Calculated properties

## hydroxylated rutile SnO2(110) with surface densities of 4.7 terminal and 4.7 bridging OH per nm², surface O atom (bonded to 2 Sn, and to In of the adsorbate; 0.7 Å below the adsorbate-free surface's top heavy atom; one of 2 alike) beside the adsorbed product of the step O-H* + O-InMe2* → (O)2InMe* + CH4 (earlier: InMe3 binds at O-H and loses Me as CH4), coverage 0.78 per nm²
HSE06 ΔSCF on r2SCAN+rVV10 geometries results
remark: its lab check passed, but had no case like this; the product may have lower forms
core-level O 1s binding energy (from the vacuum level of the adsorbate-free surface, calibrated to one measured line): 535.45 eV
core-level O 1s binding-energy shift (relative to the substrate's own line): -0.58 eV

## bare (111)-oriented aluminum surface, ordered monolayer of the phosphonic acid C8H19O3P (R-PO(OH)2 → RPO3H* + ½ H2, R = octyl), 4.84 molecules per nm², 1 per cell
optB88-vdW on rev-vdW-DF2 geometries results
remark: not checked against measurements; noisy by about 0.05 eV
work function of the uncoated surface: 4.26 eV

## the aqueous reaction HF + Sc(OH)2(NHScF(OH)(H2O))(H2O) → Sc(OH)2(NH2)(H2O) + ScF2(OH)(H2O), undissociated molecules at 1 mol/L in pure water, no explicit solvent
LC-ωPBE-D3(BJ)/SMD//B3LYP-D4 results
remark: checked against only a few measurements; the continuum hydrates HF too weakly
Gibbs energy of reaction at 25 °C: -118.2 kJ/mol

## h-boron nitride (P63/mmc), N(B)–Be(B) center, at the measured lattice, charge 0, spin 1/2, about Cs symmetry, nucleus: N with 1 N at 1.38 Å and 2 B at 1.46 to 1.48 Å, 1.38 Å from the atom with the most spin
HSE06 results
principal ¹⁴N hyperfine value (smallest in size): -5.07 MHz
principal ¹⁴N hyperfine value (middle in size): -5.32 MHz
principal ¹⁴N hyperfine value (largest in size): 8.80 MHz
core-polarization part of the isotropic ¹⁴N hyperfine coupling: -3.66 MHz

## diamond cubic Si (Fd-3m), Au on Si's site next to Sb on Si's site, charge 0, spin 1, about C3v symmetry, nucleus: Si with 4 Si at 2.34 to 2.36 Å, 5.85 Å from the atom with the most spin, mean of 3 alike
HSE06 results
remark: the ground state is unsure
net spin on the atom (in its Voronoi cell): 0.019 electrons
net s spin on the atom (in its PAW sphere): 0.002 electrons
net p spin on the atom (in its PAW sphere): 0.008 electrons

## O2 on amorphous Si3N4 (4.3 F and 4.3 NH per nm²), coverage 0.86 per nm², reacted: split into O (on N) and O (on Si), 1 O-O bond opened
r2SCAN+rVV10 results
remark: not checked against measurements; one small patch, and a learned potential made the glass; the surface is metastable, as it has a lower form; other products may be lower
reactive adsorption energy from the gas (negative if exothermic): -0.25 eV

## quartz (silica) (P3221), V(O)–S(O) center, charge +1, spin 1/2, about C1 symmetry, nucleus: Si with 4 O at 1.58 to 1.81 Å, part of the defect, 4.5 Å from the atom with the most spin
HSE06 results
remark: this charge is never the stable one; the isotropic part lacks core polarization
isotropic ²⁹Si hyperfine coupling a: 0.04 MHz
axial ²⁹Si hyperfine coupling b (A∥ = a + 2b): -0.22 MHz

## Σ17 (530)[001] symmetric tilt boundary in bcc molybdenum containing tin impurities, substituting for Mo, 3.46 solute atoms per nm²
LAK + Landauer transport results
remark: the same calculation in r2SCAN missed its lab check on pure metals' clean boundaries; may not be converged
specific resistance added to the clean boundary's: 0.122 fΩ m²
specific resistance: 1.06 fΩ m²
mean electron reflection probability: 55.1 %
Landauer conductance per area: 0.5199 ×10¹⁵ S/m²

## tetragonal dititanium nitride (Ti2N) (P42/mnm), I hopping between interstitial positions, at the highest saddle for diffusion in three dimensions, I next to 7 Ti and 3 N, host Ti/N displaced off the lattice sites
r²SCAN results
vibrational energy ħω of I in the fixed host (lowest of three modes): 18 meV
vibrational energy ħω of I in the fixed host (middle of three modes): 25 meV
vibrational energy ħω of I in the fixed host (highest of three modes): 32 meV

## the transition state of the gas-phase protolysis Al(CH3)2Cl + PH3 → Al(CH3)2(PH2) + HCl, singlet path
ωB97X-D3(BJ) results
magnitude of the imaginary frequency: 490 cm-1
total Hirshfeld charge on the first reactant's atoms: -0.03 e

## gas-phase dissociative ionization e⁻ + LaEt2(OH) → LaEt2 + OH⁺ + 2 e⁻
ωB97M-V//ωB97X-D3(BJ) results
remark: not checked against measurements
thermochemical threshold energy at 0 K: 18.45 eV

## gas-phase dissociative electron attachment e⁻ + IrCp(CO)(thf) → Ir(CO)(thf) + Cp⁻, thf: tetrahydrofuran
ωB97M-V//ωB97X-D3(BJ) results
remark: not checked against measurements
thermochemical threshold energy at 0 K: 1.10 eV

## hydroxylated (-111) surface of monoclinic HfO2, with 2.3 terminal and 2.3 bridging OH per nm², after 3.1 OH per nm² have been exchanged for Cl, one impact of a neutral 25 eV Ar atom, incident along the normal, on a line that passes 0.33 Å from Hf 1.4 Å below the top and 1.66 Å from O 0.9 Å below the top, slab at 0 K, depths below the host's highest atom, negative above it
r2SCAN molecular dynamics results
remark: one trajectory, not a mean
distance from the projectile to its nearest atom (at 1.2 fs): 3.75 Å
distance from the projectile to its nearest atom (at 7.1 fs): 3.40 Å
distance from the projectile to its nearest atom (at 13 fs): 3.10 Å
distance from the projectile to its nearest atom (at 18.9 fs): 2.46 Å
distance from the projectile to its nearest atom (at 24.9 fs): 1.86 Å
distance from the projectile to its nearest atom (at 30.1 fs): 1.58 Å

## the aqueous cleavage of the Si-O bond of SiF-O at a corner of the prism Si6O9, on the edge between its two triangles, whose other corners bear H (a cluster model of SiO2) by acid hydrolysis with H3O⁺, 3 further explicit waters, etchant at 1 mol/L, an alternative to the lowest path found, associative path
PBE0-D3(BJ)/SMD//B3LYP-D4 results
remark: this method missed its lab check; probably too high, as the hydronium must stay beside the bond
Gibbs energy barrier at 25 °C (largest rise from the reactants or any minimum reached first): 107.9 kJ/mol

## a Ga dangling bond (backed by three N) with added O near the interface of Si3N4 on the polar faces of Al0.25Ga0.75N, 0.6 Å into the Al0.25Ga0.75N from interface 1, the metal face, (0001), of Al0.25Ga0.75N against Si3N4
HISS results
remark: one site in one model; shallow levels aren't counted; a lower structure may be missing; the passivant also bonds to other atoms
stable charge across the gap of Al0.25Ga0.75N: -1 e

## p(2×2) asymmetric-dimer reconstruction of clean Ge(100), reacted Pt(MeCp)Me3 (split into C8H13Pt (on Ge) and CH3 (on Ge)), coverage 0.78 per nm²
r2SCAN on r2SCAN+rVV10 geometries results
remark: other products may be lower
shift of the vacuum level by the adsorbate (relative to the adsorbate-free surface): -0.77 eV

## amorphous Ga2O3 (a-Ga2O3), O atom (bonded to 3 Ga at 1.84 to 2.20 Å), defect-free, quenched sample 5
HSE06 on r2SCAN geometries results
remark: such values missed their lab check; a learned potential made the glass
quadrupole coupling C_Q of ¹⁷O: 4.77 MHz

## near-interface V_Ga at HfO2/GaN(0001), 1.6 Å into the GaN from interface 2, the N face, (000-1), of GaN against HfO2, at a site bonded to 4 N
HSE06 results
remark: one site in one model; one charge is only metastable; includes a wider rearrangement of the stack; not converged with the cell's size; this method missed its lab check; includes rebonding
vertical level above valence band of GaN (charge -2 to -1): 0.35 eV
relaxation energy after the vertical transition (charge -2 to -1): 3.07 eV
mass-weighted displacement ΔQ between the charge states (-1/-2): 35.4 amu^½ Å

## a-InZnO (In:Zn = 5:1), O atom (neighbours In at 2.10 Å (which has 6 O), In at 2.15 Å (5 O), In at 2.29 Å (5 O), In at 2.42 Å (6 O)), defect-free, quenched sample 5, 1 eV broadening, energy scale calibrated to ZnO's measured peak
r2SCAN with half a core hole results
remark: such values missed their lab check; a learned potential made the glass
onset of the O K-edge absorption (where the cross-section reaches 0.25 Mb): 531.17 eV
centroid of the O K-edge absorption (over 528 to 548 eV): 538.11 eV
peak energy of the O K-edge absorption (1st of 4 peaks): 533.5 eV
peak energy of the O K-edge absorption (2nd of 4 peaks): 539.4 eV
peak energy of the O K-edge absorption (3rd of 4 peaks): 541.1 eV
peak energy of the O K-edge absorption (4th of 4 peaks): 546.2 eV

## sequential thermal exposure of Ni/Si-terminated NiSi(010) (axes b < a < c) to Ni(PF3)4 and then Si3H8 for NiSi ALD, doses: 10 Pa for 2 s then 100 Pa for 10 s, with 5 s purges
a mean-field microkinetic model on r2SCAN+rVV10//rev-vdW-DF2 (worse than guessing on published processes) results
remark: this model missed its lab check; no growth of NiSi; that may be false, as this functional puts deposition too far uphill
net Ni growth per cycle (400 °C): 0.00 atoms/nm²
net Si growth per cycle (400 °C): 0.00 atoms/nm²

## second intermediate in the aqueous cleavage of the Ti-O bond of Ti(OSiH3)2(OH)-OSiH3 (a cluster model of a silicate of Ti) by H3PO4, 3 further explicit waters, etchant at 1 mol/L, a path on which the metal first binds the new group; at this point: with the bond whole and a new group other than water on the metal
B3LYP-D4/C-PCM results
Ti-O distance (bond to the leaving group): 2.169 Å

## a-GaZnO (Ga:Zn = 1:1), Ga atom (bonded to 4 O; 3.12 Å from the defect) at an O vacancy holding one H (charge -1; as H on metal; the missing O was bonded to 2 Ga and 1 Zn; nearest metals Ga at 1.4 Å, Ga at 2.0 Å, Zn at 2.0 Å, Ga at 3.3 Å and Ga at 3.5 Å)
HSE06 on r2SCAN geometries results
remark: such values missed their lab check; a learned potential made the glass; metals trap two of the electrons; includes a lasting rearrangement of the glass
quadrupole coupling C_Q of ⁷¹Ga: 17.2 MHz

## conversion of adsorbed Rh(chd) into adsorbed Rh(cyclo[CH2CHCHCHCHCH]) plus adsorbed H on rhodium (100), chd: 1,3-cyclohexadiene
harmonic transition-state theory on RPBE//rev-vdW-DF2 results
log10 of the forward rate constant in s⁻¹ (200 °C): 6.2
log10 of the forward rate constant in s⁻¹ (300 °C): 7.4
log10 of the forward rate constant in s⁻¹ (400 °C): 8.3

## trigonal ditungsten carbide (W2C) (P-31m), N bound to the C vacancy, the lowest of the inequivalent C sites, N next to 6 W
r²SCAN results
vibrational energy ħω of N in the fixed host (lowest of three modes): 59 meV
vibrational energy ħω of N in the fixed host (middle of three modes): 71 meV
vibrational energy ħω of N in the fixed host (highest of three modes): 71 meV